Computed values

wurtzite AlN [P63mc], Ge on Al's site next to interstitial H, charge +1, spin 1/2, about Cs symmetry, nucleus: Al with 4 N at 1.88 to 1.96 Å and 1 H at 1.99 Å, 1.99 Å from the atom with the most spin, mean of 2 alike | r²SCAN on HSE06 geometries (remark: this charge is never the stable one) | quadrupole coupling constant C_Q(²⁷Al): 6.26 MHz | Voronoi atomic spin population ρ: 0.003 electrons
zinc blende gallium arsenide, complex of an arsenic-on-gallium antisite defect and magnesium on the gallium site, charge +1, atom: As with 4 As at 2.44 to 2.49 Å, part of the defect | HSE06 ΔSCF on r²SCAN geometries (remark: such values missed their lab check; one k-point can split like atoms by about 0.3 eV) | As 3d core-level shift relative to the perfect crystal: 2.25 eV
monoclinic hafnium oxide [P21/c, monoclinic], complex of strontium on the hafnium site and lithium at an interstitial site, charge 0, spin 1/2, about C1 symmetry, nucleus: Hf with 7 O at 1.96 to 2.26 Å, 2.26 Å from the atom with the most spin | DD-PBE0 on HSE06 geometries (remark: this charge is never the stable one; the isotropic part lacks core polarization) | ¹⁷⁷Hf isotropic hyperfine parameter a_iso: -18.8 MHz | dipolar ¹⁷⁷Hf hyperfine coupling constant T (A∥ = a_iso + 2T): -0.85 MHz
single Sb adatom at a close-packed step on the Ir(100) surface | transition-state theory on r²SCAN+rVV10 (remark: this method missed its lab check on barriers) | hopping rate per path along the step edge, at its foot, at 25 °C: 15 s⁻¹ | hopping rate per path along the step edge, at its foot, at 100 °C: 2800 s⁻¹ | hopping rate per path along the step edge, at its foot, at 250 °C: 1.1e+06 s⁻¹ | hopping rate per path along the step edge, at its foot, at 400 °C: 3e+07 s⁻¹
Pd2Si [P-62m], Ni migration by the vacancy mechanism, on Pd's site, paired with a vacancy of Pd | r2SCAN meta-GGA (remark: not checked against measurements; activation energies built on it missed their lab check) | diffusion barrier along [001]: 1.14 eV | upper bound on the 3D migration barrier: 1.40 eV | peak energy of the highest impurity–vacancy exchange step, measured from the most strongly bound impurity–vacancy pair: 1.12 eV
hexagonal lanthanum oxide [P-3m1, trigonal], complex of hafnium on the lanthanum site and hydrogen at an interstitial site, 0 charge state, 4-fold coordinated O site, Cs symmetry | RPBE at r²SCAN's lattice | average distance between the defect H and its 2 neighbouring La atoms in a supercell of 70 lattice sites sampled at a single k-point: 2.480 Å
amorphous ternary oxide containing indium and zinc in a mole ratio of 1 to 2, Zn atom (bonded to 4 O; 2.85 Å from the defect) at an O vacancy holding one H (charge +1; as H on metal; the missing O was bonded to 2 In and 2 Zn; nearest metals Zn at 1.9 Å, In at 2.0 Å, Zn at 2.3 Å, In at 2.4 Å and Zn at 3.3 Å) | LAK on r²SCAN geometries (remark: such values missed their lab check; a learned potential made the glass) | C_Q (e²qQ/h) of ⁶⁷Zn: 29.9 MHz
amorphous ternary oxide containing gallium and zinc in a mole ratio of 1 to 1, Ga atom (bonded to 4 O; 1.83 Å from the defect) at an O vacancy (charge +2; the missing O was bonded to 3 Ga; nearest metals Ga at 1.8 Å, Ga at 2.2 Å, Ga at 2.5 Å, Zn at 2.9 Å and Zn at 3.8 Å) | r2SCAN meta-GGA (remark: not checked against measurements; a learned potential made the glass; includes a lasting rearrangement of the glass; without the cell's charged background, about 0.2 eV higher per unit of positive charge; with the core hole its sign may differ) | initial-state contribution to the Ga 1s binding energy shift from the average over Ga atoms in the defect-free film: 0.14 eV | Ga 1s binding energy shift in the initial-state approximation, relative to the same atom without the defect: -0.10 eV
HZO [Pc, monoclinic], complex of silicon on the hafnium site and an oxygen monovacancy, polar orthorhombic phase, Hf and Zr in alternate (001) planes, charge +1, spin 1/2, on the O site with 2 Hf and 2 Zr at a mean 2.19 Å, about C1 symmetry, nucleus: O with 2 Hf at 2.14 to 2.20 Å and 2 Zr at 2.15 to 2.26 Å, 2.2 Å from the atom with the most spin | HSE06 hybrid DFT (remark: this charge is never the stable one) | isotropic ¹⁷O HFCC: -10.9 MHz | A_dip(¹⁷O) (A∥ = A_iso + 2A_dip): -3.67 MHz | C_Q(¹⁷O): -1.28 MHz | EFG asymmetry parameter η: 0.42 | Voronoi atomic spin population ρ: 0.058 electrons | PAW-sphere s spin population of the atom: 0.001 electrons
amorphous ternary oxide containing gallium and zinc in a mole ratio of 5 to 1, Ga atom (bonded to 4 O; 3.85 Å from the defect) at interstitial H (charge -1; as H on metal; nearest metals Ga at 1.6 Å, Ga at 1.6 Å, Ga at 2.9 Å, Ga at 3.0 Å and Ga at 3.3 Å) | LAK on r²SCAN geometries (remark: such values missed their lab check; a learned potential made the glass; usually not the lowest form at this charge) | C_Q(⁷¹Ga): 32.6 MHz
polar Pca2₁ phase of HfO2 with 3.12 cat.% Be and compensating vacancies on 1.56% of O sites, epitaxially strained to the (001) plane of the polar phase at -2% biaxial strain, in its own lowest-energy orientation, single Hf31BeO63 SQS | r²SCAN+rVV10 | ECN(Be): 3.0 | mean bond distance of Be to its bonded neighbours: 1.573 Å | ECN(Hf): 6.6 | mean bond distance of Hf to its bonded neighbours: 2.125 Å | ECN(O): 3.3 | mean bond distance of O to its bonded neighbours: 2.100 Å
bare Pd(111), B atom (in B2H5; bonded to 3 H and B, and to 2 Pd of the surface; one of 2 alike) of reacted B2H6 (split into B2H5 (on Pd) and H (on Pd)), coverage 0.95 per nm² | r²SCAN ΔSCF on r²SCAN+rVV10 geometries (remark: not checked against measurements; other products may be lower) | B 1s binding energy shift with respect to B bound to 4 H and another B in gaseous B2H6 (adsorbate-free surface's work function added): -2.82 eV | initial-state component of the B 1s binding-energy shift with respect to B bonded to 4 H and another B in the free B2H6 molecule (vacuum-referenced by adding the adsorbate-free surface's work function): 1.04 eV | final-state contribution ΔE_final to the B 1s BE shift from B bonded to 4 H and B in gaseous B2H6 (vacuum-referenced by adding the adsorbate-free surface's work function): -3.86 eV
amorphous mixed oxide of indium, gallium and zinc in the atomic proportions 1:2:1, O atom (of a hydroxyl; neighbours Ga at 1.88 Å (which has 4 O), In at 2.21 Å (6 O); H at 1.000 Å; 1.0 Å from the defect) at interstitial H (charge +1; as a hydroxyl; nearest metals Ga at 2.3 Å, In at 2.6 Å, Ga at 2.8 Å, Ga at 2.8 Å and Ga at 2.9 Å) | r²SCAN ΔSCF (remark: a learned potential made the glass; without the cell's charged background, about 0.2 eV higher per unit of positive charge) | ΔE_B(O 1s) with respect to the pristine-film O average: 1.55 eV
gaseous Ti(CH3CH(CH3)O)(N(CH3)2)3 | ωB97X-D3(BJ) | dipole moment μ: 0.69 D
MoO(C6H6)* → Mo(C6H6)* + O* on Mo(110) precovered with 10.7 O/nm², cell cross-section 1.12 nm^2 | rev-vdW-DF2 (remark: the layer has a lower arrangement that the search missed; the barrier may be far too high, as the path may not begin at the reactant's lowest pose; the layer rearranges into a higher form than its reference, and a lower one may exist) | d_TS(Mo-O), breaking bond: 2.88 Å | imaginary frequency of the transition state (magnitude, rigid slab): 62 cm-1 | transition-state net Bader charge of the adsorbate: -0.53 e | ΔE_ZPE‡ for the forward reaction: -0.04 eV
wurtzite gallium nitride, complex of manganese on the gallium site and sulfur on the nitrogen site, charge +1, spin 2, about Cs symmetry, nucleus: Ga with 4 N at 1.94 to 1.96 Å, 3.29 Å from the atom with the most spin, mean of 2 alike | DD-PBE0 on HSE06 geometries (remark: the isotropic part lacks core polarization) | Fermi contact term for ⁶⁹Ga: 18.5 MHz | ⁶⁹Ga anisotropic hyperfine parameter b (A∥ = a + 2b): 1.02 MHz
elementary step SiCl4* → SiCl3* + Cl* on CoSi(100) (Co/Si termination, PF3 precoverage 3.4 nm⁻²), cell cross-section 1.17 nm^2 | RPBE//rev-vdW-DF2 (remark: DFT didn't follow the whole path; the reactant is unbound in this method, so this means little) | activation energy from the adsorbed reactant: 0.98 eV
SiN:H (Si-rich, amorphous, H content 13 at.%, model Si52N56H16), one He atom | transition-state theory on rev-vdW-DF2 on r²SCAN+rVV10 geometries (remark: not checked against measurements; the glass is a bond-switching model; uncertain by an order of magnitude or more; a real film may be far more permeable) | log10 of the permeability coefficient in mol/(m·s·Pa) at infinite dilution and 25 °C, median over 5 simulation cells: -36.2 | log10 of the permeability coefficient in mol/(m·s·Pa) at infinite dilution and 200 °C, median over 5 simulation cells: -27.8 | log10 of the permeability coefficient in mol/(m·s·Pa) at infinite dilution and 400 °C, median over 5 simulation cells: -23.6
the gas-phase abstraction Pt(MeCp)(CH3)3 + CF3 → Pt(MeCp)(CH2)(CH3)2 + CHF3 | PW6B95-D3(BJ)//ωB97X-D3(BJ) (remark: the same calculation in ωB97M-V missed its lab check on transition metals' reaction enthalpies) | reaction enthalpy ΔH_r (298 K): -22.3 kJ/mol
conversion of Br2 and Cd(OH)(SH)(H2O)2 to SHBr and CdBr(OH)(H2O)2 in an aqueous medium, 1 M undissociated species in pure water, implicit solvent only | DLPNO-CCSD(T)/CBS//B3LYP-D4 plus ωB97M-V/SMD solvation (remark: checked against only a few measurements) | Gibbs free energy of reaction at 25 °C: -91.4 kJ/mol
α-quartz GeO2 [P3121], Hf on Ge's site next to Si on Ge's site, charge +1, spin 1/2, about C1 symmetry, nucleus: Ge with 4 O at 1.73 to 1.76 Å, 3.48 Å from the atom with the most spin | DD-PBE0 on HSE06 geometries (remark: HSE06, which gave the structure, may spread the hole too far; the isotropic part lacks core polarization) | a_iso(⁷³Ge): 2.51 MHz | b(⁷³Ge) (hyperfine tensor with A∥ = a + 2b): -0.09 MHz
amorphous mixed oxide of indium, gallium and zinc in the atomic proportions 5:1:6, In atom (bonded to 6 O; to 5 O without the defect; 3.69 Å from the defect) at an O vacancy holding one H (charge +1; as H on metal; the missing O was bonded to 3 In and 1 Ga; nearest metals Ga at 1.7 Å, In at 2.4 Å, In at 2.4 Å, In at 2.8 Å and Zn at 3.5 Å) | HSE06 on r²SCAN geometries (remark: such values missed their lab check, which had only other elements; a learned potential made the glass) | nuclear quadrupole interaction constant C_Q(¹¹⁵In): 279 MHz
hydroxylated anatase TiO2(001) surface (4.7 terminal OH/nm²), N atom (in C11H24N3Zr; bonded to H, 2 C and Zr) of reacted ZrCp(NMe2)3 (turned into C11H24N3Zr (with H from the slab, on O)), surface concentration Γ = 0.78 nm⁻² | HSE06 ΔSCF on r²SCAN+rVV10 geometries (remark: not checked against measurements; the real surface's full reconstruction is left out; other products may be lower) | N 1s CLS relative to gas-phase ZrCp(NMe2)3 reference (N bonded to 2 C and Zr, mean over 3 atoms): 2.36 eV
Σ5 (310)[001] symmetric tilt grain-boundary diffusion of interstitial N in CsCl-type NiAl | r2SCAN meta-GGA (remark: not checked against measurements) | migration energy barrier in the [001] direction: 0.50 eV | migration energy barrier in the [1-30] direction: 1.45 eV | minimum migration barrier over directions, relative to the bulk value: -0.04 eV | migration barrier in the easiest direction minus the bulk's, plus the segregation energy: -1.41 eV